formula  space group  system  functional  Br vibrational energy ħω (lowest of three modes, frozen host lattice) [meV]  second-lowest of the three local vibrational mode energies of Br (host atoms fixed) [meV]  energy of the highest of the three local vibrational modes of Br in a frozen host lattice [meV]
NiSi  Pnma  bromine interstitial, preferred site: substitutional Br_Si with a Si_Ni antisite and an off-lattice Ni, nearest neighbours of Br: 6 Ni, 3 Si  r²SCAN  17  18  21